Simulation summary

- AuInZrTe3 in P21/m: hybrid DFT (HSE06) computed electronic band gap 0.25 eV
- orthorhombic Zr2Co2Al in Cmmm: DFT (r2SCAN) Zr 4d partial density of states at the Fermi level per eV per Zr atom 0.52, Co 3d partial density of states at the Fermi level per eV per Co atom 0.40, Al 3p partial density of states at the Fermi level per eV per Al atom 0.26
- monoclinic ZnAu2F8 in C2/m: r2SCAN+rVV10 E_f -1.57 eV per atom
- ScRh7 in Fm-3m: DFT (r2SCAN) zz component of the Sc electric-field-gradient tensor in its principal axis system 0.00 ×10²¹ V/m²
- trigonal Ag2TiF8 in P-3m1: DFT (r2SCAN) separation of the two highest valence bands in the VBM spin channel 0.00 eV
- monoclinic RbSbSiS4 in P2_1/m: r2SCAN+rVV10 effective mass of holes in a direction inclined at 15° to [101] 1.5 m_0, hole eff. mass (b direction) 1.6 m_0, effective mass of holes in a direction inclined at 3° to [10−1] 4.2 m_0
- triclinic Cu2MgMn4(PO4)6 in P1: r2SCAN+U computed electronic band gap 1.12 eV
- ScI4 in P-1: r2SCAN+rVV10 average atomic basin volume of scandium from Bader analysis 11.3 Å^3, average atomic basin volume of iodine from Bader analysis 48.7 Å^3
- tetragonal Ti4FeCu in P4/mmm: DFT (r2SCAN) bulk resistivity times mean free path along the axis where the product is largest 36.4 ×10⁻¹⁶ Ω m²
- α-MoO3 in Pnma: hybrid DFT (HSE06) computed electronic band gap 3.28 eV [lab value: band gap = 2.9 eV]
- YFeAl in Imma: DFT (r2SCAN) cell volume per atom 18.7 Å^3/atom
- Nb14WFe in P4/mmm: DFT (r2SCAN) magnetization 0.038 T, spin polarization ratio at the Fermi level -12 %
- monoclinic NiRhCu3 in Cc: DFT (r2SCAN) bulk resistivity times mean free path along the axis where the product is largest 18.6 ×10⁻¹⁶ Ω m², transport spin polarisation 36 %
- CaV2As2 in I4/mmm: DFT (r2SCAN) cell volume per atom 19.1 Å^3/atom
- monoclinic Ca3Mg7Zn4 in C2/m: DFT (r2SCAN) mean atoms-in-molecules (AIM) charge on Ca 1.33 e, mean atoms-in-molecules (AIM) charge on Mg 0.98 e, mean atoms-in-molecules (AIM) charge on Zn -2.72 e
- RuIrF6 in R-3, 99Ru Mössbauer spectrum: DFT (r2SCAN) δ(Ru) relative to metallic Ru -0.83 mm/s, Ru Mössbauer quadrupole coupling constant e²qQ 1.37 mm/s, zz component of the Ru electric-field-gradient tensor in its principal axis system 17.6 ×10²¹ V/m², EFG asymmetry parameter η at the Ru site 0.00